Task: estimate the PET-OMat-S (machine-learned potential) result for Ge2Al2Te5 in #164 (remark: doubtful: it includes the strain energy of another functional's geometry).
Answer: E_f -0.23 eV/atom

Task: estimate the GGA-PBEsol result for Sn2Si6C7Ge in #156.
Answer: E_f 0.24 eV/atom

Q: What does GGA-PBE give for CrCuSe2 in #166?
A: The E_f is -0.25 eV/atom.

Q: What does r²SCAN give for SnSi3CGe3 in #25 (remark: doubtful: it includes the strain energy of another functional's geometry)?
A: The E_f is 0.19 eV/atom.

Q: What does GGA-PBE give for TiTaHf2O8 in #115?
A: The E_f is -3.00 eV/atom.

Q: What does MACE-MPA-0 (machine-learned potential) give for Y2Si3O9 in #193?
A: The E_f is -3.26 eV/atom.

Task: estimate the r²SCAN result for tetragonal HfSrO3.
Answer: E_f -3.75 eV/atom
Experimentally, HfSrO3 (monoclinic) has a formation enthalpy of -1827 kJ/mol.

Q: What does GGA-PBEsol give for Sc4InGaN6 in Pm?
A: The E_f is -1.33 eV/atom.

Q: What does TPSS give for ordered Hf0.5Zr0.5VSi2 in #25 (remark: doubtful: it includes the strain energy of another functional's geometry)?
A: The E_f is -0.48 eV/atom.

Q: What does PET-OMAD-S (machine-learned potential) give for TiTaSi2 in #65?
A: The E_f is -0.45 eV/atom.

Q: What does optB88-vdW give for NbOBr3 in #12 (remark: doubtful: it includes the strain energy of another functional's geometry)?
A: The E_f is -1.74 eV/atom.
Experimentally, NbOBr3 (phase not stated) has a formation enthalpy of -179.3 kcal/mol (298 K).

Q: What does GGA-PBE give for W2TaTi in #35?
A: The E_f is 0.01 eV/atom.

Task: estimate the GGA-PBE result for ordered Hf0.25Zr0.5Ti0.25Si in #25 (remark: doubtful: it includes the strain energy of another functional's geometry).
Answer: E_f -0.52 eV/atom

Q: What does RPBE+D3 give for In2GaP3 in Imm2 (remark: doubtful: it includes the strain energy of another functional's geometry)?
A: The E_f is -0.31 eV/atom.

Q: What does LDA give for NiBr2 in #164 (C2/m symmetry prior to optimization) (remark: doubtful: it includes the strain energy of another functional's geometry)?
A: The E_f is -0.58 eV/atom.
When it is measured, the formation enthalpy is -0.732 eV/atom (CdI2 type).

Task: estimate the GGA-PBE result for In2NP in P3m1.
Answer: E_f 0.09 eV/atom

Q: What does r²SCAN give for ordered Ta1.5Nb0.5O5 in #25 (remark: doubtful: it includes the strain energy of another functional's geometry)?
A: The E_f is -3.00 eV/atom.

Q: What does PW91 give for Nb2BiCsO7 in #123 (remark: doubtful: it includes the strain energy of another functional's geometry)?
A: The E_f is -2.29 eV/atom.

Q: What does r²SCAN give for Na2ThF6 in P-62m?
A: The E_f is -3.84 eV/atom.

Q: What does LDA give for Ca3F2Br4 in I4/mmm?
A: The E_f is -2.77 eV/atom.

Task: estimate the GGA-PBE result for ordered LiCl0.2Br0.8 in #139.
Answer: E_f -1.66 eV/atom

Task: estimate the GGA-PBE result for Pt4GeSi in P-6m2.
Answer: E_f -0.32 eV/atom

Task: estimate the GGA-PBEsol result for ordered Na0.5Li0.5NbO3 in #146.
Answer: E_f -2.62 eV/atom

Q: What does r²SCAN give for CoIrSi2 in #26 (remark: doubtful: it includes the strain energy of another functional's geometry)?
A: The E_f is -0.58 eV/atom.